When an ultrathin sheet of germanium phosphide [#12] (number of layers: 1) is calculated with PBE+D3(BJ), the cleaving energy is 0.51 J/m2.